Crystal	System	Functional	Remark	Passivation reaction energy (negative if exothermic) exchanging atoms with N2 molecules and Si (Fermi level at mid-gap of Si) [eV]
N substituting for the Si atom at a dangling-bond site (three Si back bonds) near the SiO2/Si(001) interface	0.8 Å from interface 2 on the Si side	HSE06 hybrid DFT	one site in one model; not checked against measurements	-0.62